Compound	Symmetry	Method	Volume [Å^3/atom]
V6IrAl	No. 200	DFT (r2SCAN)	13